Calculated properties

Ga3AsTe3 (R3m), pressure: 3 GPa
functional: optB88-vdW
D(E) averaged from about 0.2 eV below to about 0.2 eV above EF: 0.345 states/eV per atom

SrPd2SnP (strontium palladium tin phosphide) (I4mm)
functional: DFT (LDA)
D(E) averaged from about 0.2 eV below to about 0.2 eV above EF: 0.452 states/eV per atom

Mg4IrNiIn2 (P-6m2), on the lattice of Mg4IrPtIn2
functional: DFT-PBEsol
D(E) averaged from about 0.2 eV below to about 0.2 eV above EF: 0.553 states/eV per atom
Voigt–Reuss–Hill shear modulus: 27.19 GPa
Young's modulus (Voigt–Reuss–Hill average): 72.43 GPa
C11: 127.0 GPa
C12: 80.83 GPa
C13: 31.57 GPa

intermetallic IrMo4Al5 (P4/mmm)
functional: DFT (r2SCAN)
D(E) averaged from about 0.2 eV below to about 0.2 eV above EF: 0.574 states/eV per atom
C11: 395.3 GPa
C12: 49.06 GPa
C13: 144.3 GPa
C33: 266.6 GPa
C44: 93.81 GPa

RuCu3Co5 (I-4m2)
functional: DFT-PBEsol
D(E) averaged from about 0.2 eV below to about 0.2 eV above EF: 1.008 states/eV per atom
spin polarization near EF: -27.40 %
largest local spin magnetic moment μ_spin: 1.762 μB

WC-type ruthenium monoboride, pressure: 1.5 GPa
functional: DFT (LDA)
D(E) averaged from about 0.2 eV below to about 0.2 eV above EF: 0.263 states/eV per atom
average electron speed at the Fermi level: 6.862 10⁵ m/s

intermetallic HfIrNi (Cmcm)
functional: r2SCAN+rVV10
D(E) averaged from about 0.2 eV below to about 0.2 eV above EF: 0.662 states/eV per atom

Sn3GeO (Cmcm)
functional: DFT (r2SCAN)
D(E) averaged from about 0.2 eV below to about 0.2 eV above EF: 0.324 states/eV per atom